Simulation summary

Task: estimate the MACE-MPA-0 (machine-learned potential) result for FeCoGaGe (P4/nmm) (1 + 1 superlattice).
Answer: volume 12 Å³/atom

Task: estimate the DFT-PBEsol result for HfZrTi2Ge8 (No. 25) (2/2 SL).
Answer: E_f -0.6 eV per atom